First-principles data

At the r2SCAN shifted to the HSE06 gap level, Zn5K2As4 [No. 63] shows an index of refraction along a at a wavelength of 589 nm of 4.29, a nb(589 nm) of 4.27 and a nc(589 nm) of 4.08.
At the r2SCAN level, InCu2Ca8 [No. 12] shows a cell volume per atom of 31.9 A^3/atom.
According to r2SCAN, PdMgAg2F6 [No. 12] (remark: elastically unstable) has a second-order elastic constant C44 of -0.9 GPa, a second-order elastic constant C55 of 18.7 GPa, a second-order elastic constant C66 of 9.3 GPa, a second-order elastic constant C15 of 0.1 GPa, a second-order elastic constant C25 of 8.3 GPa and a second-order elastic constant C35 of 30.3 GPa.
According to r2SCAN, RhVNbTa [No. 99] has a magnetic moment of 0.08 μ_B/atom.
According to r2SCAN, Ni2La3Ge7 [No. 65] (remark: metallic, and in good metals electrons carry most of the heat) has a K/G of 1.66, a longitudinal acoustic velocity of 4.77 km s⁻¹, a sound velocity vT (shear mode) of 2.75 km s⁻¹, an average speed of sound of 3.06 km s⁻¹, a θD of 335 K and a minimum lattice contribution to the thermal conductivity of 0.77 W/(m·K).
According to r2SCAN, PtZnBa2O6 [No. 225] has an ε2^inter(3 eV) of 0.88 and an ε2^inter(5 eV) of 4.2.
At the r2SCAN level, Sc4SbAsSe2 [No. 10] (remark: metallic, and in good metals electrons carry most of the heat) shows a K/G of 1.56, a longitudinal acoustic velocity of 5.43 km s⁻¹, a sound velocity vT (shear mode) of 3.19 km s⁻¹, an average speed of sound of 3.54 km s⁻¹, a θD of 378 K and a minimum lattice contribution to the thermal conductivity of 0.84 W/(m·K).
According to r2SCAN, Zn3AgCo2 [No. 65] has a mean Co spin magnetic moment including the spin polarization it induces of 1.51 Bohr magnetons.
According to r2SCAN+rVV10, Cs4H2BrCl [No. 10] has a shortest Cs–H distance of 3.18 Å, a shortest Cs–Cl distance of 3.46 Å and a shortest Cs–Br distance of 3.53 Å.
According to r2SCAN, Zn3Ca2 [No. 63] has a Zn 3d orbital occupancy per atom of 10 and a normalized first moment of the occupied Zn 3d projected density of states about EF of -7.32 eV.
According to r2SCAN+rVV10, C10H4N4S4 [No. 14] has an electron effective mass along an axis tilted 21 degrees from [101] of 2.9 m_e, an electron effective mass along b of 5.9 m_e and an electron effective mass along a direction 29° from [100] of 11 m_e.
According to r2SCAN, Ag6Y5La [No. 65] has an unscreened Drude plasma energy of 4.22 eV, a minimum Drude plasma frequency over polarization directions of 4.16 eV, a lowest-energy plasmon of 11.31 eV, a plasmonic figure of merit −ε′/ε″ at 633 nm of 0.55, an αs (opaque sample) of 39 % and a visible transmittance T_vis at a film thickness of 10 nm of 51 %.